DFT results

| compound | case | method | remark | thermochemical threshold energy at 0 K [eV] |
|---|---|---|---|---|
| electron-impact fragmentation of CHClBrI gas into the cation CHBrI⁺ and the atomic anion Cl⁻ | - | r²SCAN-D4//ωB97X-D3(BJ) | not checked against measurements | 7.36 |
| gas-phase dissociative ionization e⁻ + AsH2(SMe) → AsH(SMe) + H⁺ + 2 e⁻ | - | B2GP-PLYP-D3(BJ)//ωB97X-D3(BJ) | not checked against measurements | 16.33 |
| gas-phase dissociative ionization e⁻ + SiH2(NEt2)2 → SiH2(NEt2)⁺ + NEt2 + 2 e⁻ | - | r²SCAN-D4//ωB97X-D3(BJ) | not checked against measurements | 9.80 |
| electron-impact fragmentation of IrHCl2 gas into the cation IrHCl⁺ and the atomic anion Cl⁻ | - | ωB97M-V//ωB97X-D3(BJ) | not checked against measurements | 9.18 |
| gas-phase electron-impact dissociative ionization e + WFCl4 → WFCl3⁺ + Cl + 2e | - | B2GP-PLYP-D3(BJ)//ωB97X-D3(BJ) | not checked against measurements | 11.23 |
| the gas-phase dissociative ionization e⁻ + Ir(thd)(CO) → Ir(CO)⁺ + thd + 2 e⁻ | thd: 2,2,6,6-tetramethyl-3,5-heptanedionato | B2GP-PLYP-D3(BJ)//ωB97X-D3(BJ) | not checked against measurements | 12.60 |
| SiH2Cl + Cl⁺ + 2e⁻ channel in the electron ionization of gas-phase SiH2Cl2 | - | CCSD(T)//ωB97X-D3(BJ) | not checked against measurements | 17.61 |
| gas-phase dissociative electron attachment e⁻ + ZnEtPh → ZnPh + C2H5⁻ | - | ωB97M-V//ωB97X-D3(BJ) | not checked against measurements | 3.13 |
| the gas-phase dissociative ionization e⁻ + IrH2F → IrHF⁺ + H + 2 e⁻ | - | r²SCAN-D4//ωB97X-D3(BJ) | not checked against measurements | 12.53 |
| gas-phase dissociative electron attachment e⁻ + AsCl2(SMe) → AsCl(SMe)⁻ + Cl | - | B2GP-PLYP-D3(BJ)//ωB97X-D3(BJ) | not checked against measurements | 1.36 |
| gas-phase dissociative electron attachment e⁻ + SnMe(NMe2) → SnMe⁻ + NMe2 | - | CCSD(T)//ωB97X-D3(BJ) | not checked against measurements | 1.90 |
| gas-phase electron-impact dissociative ionization HfCl3(NiPr2) + e⁻ → NiPr2⁺ (rearranged) + HfCl3 + 2e⁻ | - | B2GP-PLYP-D3(BJ)//ωB97X-D3(BJ) | not checked against measurements | 9.54 |